First-principles data

We ran r2SCAN meta-GGA on La4Cu3Si3HI (P3m1, #156) and found that its V/N is 22 Å3/atom.
We ran r²SCAN+rVV10 on LiCuTe (F-43m, #216) and found that its K0 is 61 GPa.
When a (01-12)-oriented surface of Ag16BiTa15O48 (R-3, #148) is calculated with r2SCAN meta-GGA, the surface energy per unit area is 1.0 J m⁻².
When Na3CuO2 (Ibam) is calculated with r2SCAN meta-GGA, the computed band gap is 1.6 eV.
We ran DFT (PBEsol) on ThCu6Ga6 (Immm) and found that its V/N is 15 Å3/atom.
We ran r2SCAN meta-GGA on CoPd9 (P4/mmm) and found that its V/N is 15 Å3/atom.
We ran r2SCAN meta-GGA on LiSiSe2 (P-1, #2) and found that its computed band gap is 2.2 eV.
When AgHg2AlTe4 (I-42m, #121) is calculated with r2SCAN meta-GGA, the net spin moment is 0.0 μB/atom.
We ran r²SCAN+rVV10 on PrAgTe2 (P-42_1m, #113) (remark: 4f moments left out) and found that its net spin moment is 0.0 μB/atom.
When Hf3PtSb7 (Pnma, #62) is calculated with r2SCAN meta-GGA, the K0 is 100 GPa.
When CoSi4 (I4/mmm, #139) is calculated with r2SCAN meta-GGA, the G is 100 GPa and the Young's modulus is 247 GPa.
When LuWN3 (Pbcn) is calculated with r2SCAN meta-GGA, the formation energy is -1.2 eV/atom.